Calculations on the bimolecular gas-phase exchange SiH3N(CH3)2 + SnCl4 → SiH2ClN(CH3)2 + SnHCl3 with ωB97M-V//ωB97X-D3(BJ) (remark: not checked against measurements) yield a reaction enthalpy at 298 K of -46.8 kJ/mol, a Gibbs energy of reaction at 100 °C and 1 bar of -49.1 kJ/mol, a Gibbs energy of reaction at 200 °C and 1 bar of -49.7 kJ/mol, a Gibbs energy of reaction at 300 °C and 1 bar of -50.2 kJ/mol and a Gibbs energy of reaction at 400 °C and 1 bar of -50.8 kJ/mol.
Calculations on the homogeneous gas-phase protolytic reaction between ZrCl4 and CH3SH producing Zr(CH3S)Cl3 and HCl with ωB97M-V//ωB97X-D3(BJ) (remark: this method missed its lab check on transition metals' reaction enthalpies) yield a reaction enthalpy at 298 K of 61.5 kJ/mol, a Gibbs energy of reaction at 100 °C and 1 bar of 64.0 kJ/mol, a Gibbs energy of reaction at 200 °C and 1 bar of 64.9 kJ/mol, a Gibbs energy of reaction at 300 °C and 1 bar of 65.7 kJ/mol and a Gibbs energy of reaction at 400 °C and 1 bar of 66.4 kJ/mol.
With PW6B95-D3(BJ)//ωB97X-D3(BJ), we obtain for the gas-phase ligand exchange ScCp2Cl + Si2H6 → ScHCp2 + SiH3SiH2Cl (remark: not checked against measurements) a reaction enthalpy at 298 K of 133.8 kJ/mol.
Calculations on the bimolecular gas-phase exchange MoH3Cl2 + BH3 → MoH4Cl + BH2Cl with PBE0-D3(BJ)//ωB97X-D3(BJ) (remark: not checked against measurements) yield a reaction enthalpy at 298 K of 52.5 kJ/mol.
With PBE0-D3(BJ)//ωB97X-D3(BJ), we obtain for the gas-phase protolysis Pt(MeCp)(CH3)Cl2 + HCl → Pt(MeCp)Cl3 + CH4 (remark: the same calculation in ωB97M-V missed its lab check on transition metals' reaction enthalpies) a reaction enthalpy at 298 K of -21.1 kJ/mol.
With ωB97M-V//ωB97X-D3(BJ), we obtain for the gas-phase oxidative addition of CH4 to Co(CO)3 to form CoH(CH3)(CO)3 (remark: this method missed its lab check on transition metals' reaction enthalpies; a species has a lower, rearranged form) a reaction enthalpy at 298 K of 76.9 kJ/mol, a Gibbs energy of reaction at 100 °C and 1 bar of 122.7 kJ/mol, a Gibbs energy of reaction at 200 °C and 1 bar of 134.9 kJ/mol, a Gibbs energy of reaction at 300 °C and 1 bar of 146.7 kJ/mol and a Gibbs energy of reaction at 400 °C and 1 bar of 158.3 kJ/mol.
With PW6B95-D3(BJ)//ωB97X-D3(BJ), we obtain for the gas-phase ligand exchange SiHBr3 + SiH4 → SiH2Br2 + SiH3Br (remark: not checked against measurements) a reaction enthalpy at 298 K of 2.8 kJ/mol.
With ωB97M-V//ωB97X-D3(BJ), we obtain for the bimolecular gas-phase exchange WO(CH3)3F + Al(CH3)3 → WO(CH3)4 + Al(CH3)2F (remark: not checked against measurements) a reaction enthalpy at 298 K of -10.4 kJ/mol, a Gibbs energy of reaction at 100 °C and 1 bar of -9.0 kJ/mol, a Gibbs energy of reaction at 200 °C and 1 bar of -9.1 kJ/mol, a Gibbs energy of reaction at 300 °C and 1 bar of -9.3 kJ/mol and a Gibbs energy of reaction at 400 °C and 1 bar of -9.6 kJ/mol.
With PW6B95-D3(BJ)//ωB97X-D3(BJ), we obtain for the gas-phase protolysis Ir(EtCp)(CO)2 + N2H4 → Ir(NH2NH)(CO)2 + EtCpH (EtCpH: 1-ethylcyclopentadiene) (remark: the same calculation in ωB97M-V missed its lab check on transition metals' reaction enthalpies) a reaction enthalpy at 298 K of 93.1 kJ/mol.
With ωB97M-V//ωB97X-D3(BJ), we obtain for the bimolecular gas-phase exchange WH(O)F3 + AlH3 → WH2(O)F2 + AlH2F (remark: not checked against measurements) a reaction enthalpy at 298 K of -73.6 kJ/mol, a Gibbs energy of reaction at 100 °C and 1 bar of -80.2 kJ/mol, a Gibbs energy of reaction at 200 °C and 1 bar of -81.8 kJ/mol, a Gibbs energy of reaction at 300 °C and 1 bar of -83.4 kJ/mol and a Gibbs energy of reaction at 400 °C and 1 bar of -84.9 kJ/mol.
Calculations on the gas-phase ligand exchange TaH3Cp2 + Al(CH3)3 → TaH3(CH3)Cp + Al(CH3)2Cp with r²SCAN-D4//ωB97X-D3(BJ) (remark: not checked against measurements) yield a reaction enthalpy at 298 K of 181.2 kJ/mol.
Calculations on the homogeneous gas-phase protolytic reaction between SiCl4 and CH3C(O)OH producing SiCl3OC(CH3)(O) and HCl with PW6B95-D3(BJ)//ωB97X-D3(BJ) yield a reaction enthalpy at 298 K of 0.3 kJ/mol.
With CCSD(T)//ωB97X-D3(BJ), we obtain for the homogeneous gas-phase ligand metathesis Pt(CH3)2(CO)2 + SiH3N(CH3)2 → Pt(N(CH3)2)(CH3)(CO)2 + SiH3CH3 (remark: not checked against measurements) a reaction enthalpy at 298 K of 51.2 kJ/mol.
Calculations on the gas-phase protolysis AlF2I + HI → AlFI2 + HF with r²SCAN-D4//ωB97X-D3(BJ) yield a reaction enthalpy at 298 K of 38.8 kJ/mol.
With r²SCAN-D4//ωB97X-D3(BJ), we obtain for the homogeneous gas-phase protolytic reaction between Hf(OH)Cl3 and H2O producing Hf(OH)2Cl2 and HCl (remark: the same calculation in ωB97M-V missed its lab check on transition metals' reaction enthalpies) a reaction enthalpy at 298 K of 21.6 kJ/mol.
With ωB97M-V//ωB97X-D3(BJ), we obtain for the gas-phase oxidative addition RhH(CO)3 + Si2H6 → RhH(SiH3)2(CO)3 (remark: this method missed its lab check on transition metals' reaction enthalpies) a reaction enthalpy at 298 K of -108.6 kJ/mol, a Gibbs energy of reaction at 100 °C and 1 bar of -44.1 kJ/mol, a Gibbs energy of reaction at 200 °C and 1 bar of -26.2 kJ/mol, a Gibbs energy of reaction at 300 °C and 1 bar of -8.4 kJ/mol and a Gibbs energy of reaction at 400 °C and 1 bar of 9.3 kJ/mol.
Calculations on the gas-phase ligand exchange WH3Br2 + SiH4 → WH4Br + SiH3Br with ωB97M-V//ωB97X-D3(BJ) (remark: not checked against measurements; strong spin-orbit coupling is left out) yield a reaction enthalpy at 298 K of 70.8 kJ/mol, a Gibbs energy of reaction at 100 °C and 1 bar of 63.2 kJ/mol, a Gibbs energy of reaction at 200 °C and 1 bar of 60.7 kJ/mol, a Gibbs energy of reaction at 300 °C and 1 bar of 58.1 kJ/mol and a Gibbs energy of reaction at 400 °C and 1 bar of 55.4 kJ/mol.
With ωB97M-V//ωB97X-D3(BJ), we obtain for the gas-phase ligand exchange NiH(tmeda)Cl + SiH4 → NiH2(tmeda) + SiH3Cl (tmeda: tetramethylethylenediamine) (remark: not checked against measurements; a ground state's spin is unsure) a reaction enthalpy at 298 K of 61.2 kJ/mol, a Gibbs energy of reaction at 100 °C and 1 bar of 63.2 kJ/mol, a Gibbs energy of reaction at 200 °C and 1 bar of 63.4 kJ/mol, a Gibbs energy of reaction at 300 °C and 1 bar of 63.6 kJ/mol and a Gibbs energy of reaction at 400 °C and 1 bar of 63.8 kJ/mol.
Calculations on the gas-phase insertion B(CH3)3 + SiF2 → CH3B(CH3)SiF2CH3 with PW6B95-D3(BJ)//ωB97X-D3(BJ) yield a reaction enthalpy at 298 K of -113.9 kJ/mol.
Calculations on the gas-phase insertion HfF4 + SiF2 → Hf(SiF3)F3 with PW6B95-D3(BJ)//ωB97X-D3(BJ) (remark: the same calculation in ωB97M-V missed its lab check on transition metals' reaction enthalpies; a species has a lower isomer) yield a reaction enthalpy at 298 K of -56.9 kJ/mol.
Calculations on the gas-phase conversion of HfI4 to Hf(SiCl3)I3 via silylation by Si2Cl6 with release of SiCl3I with ωB97M-V//ωB97X-D3(BJ) (remark: not checked against measurements; an atom bridges the metal and another atom in the product) yield a reaction enthalpy at 298 K of 100.1 kJ/mol, a Gibbs energy of reaction at 100 °C and 1 bar of 89.6 kJ/mol, a Gibbs energy of reaction at 200 °C and 1 bar of 86.4 kJ/mol, a Gibbs energy of reaction at 300 °C and 1 bar of 83.1 kJ/mol and a Gibbs energy of reaction at 400 °C and 1 bar of 79.7 kJ/mol.
With r²SCAN-D4//ωB97X-D3(BJ), we obtain for the gas-phase oxidative addition NbHCp2 + SiH2Cl2 → NbH(SiH2Cl)Cp2Cl (remark: the same calculation in ωB97M-V missed its lab check on transition metals' reaction enthalpies; an atom bridges the metal and another atom in the product) a reaction enthalpy at 298 K of -128.5 kJ/mol.
With PBE0-D3(BJ)//ωB97X-D3(BJ), we obtain for the gas-phase reaction Mo((CH3)3CN)2(N(CH3)2)2 + SiH3OH → Mo((CH3)3CN)2(N(CH3)2)(OSiH3) + HN(CH3)2 (second reactant: a molecular model of a lone silanol, in its smallest model; surface modeled: silica) (remark: not checked against measurements) a reaction enthalpy at 298 K of -42.7 kJ/mol.
With PBE0-D3(BJ)//ωB97X-D3(BJ), we obtain for the gas-phase ligand exchange MnCp2 + AlCl3 → MnCpCl + AlCpCl2 (remark: not checked against measurements; a ground state's spin is unsure) a reaction enthalpy at 298 K of -9.4 kJ/mol.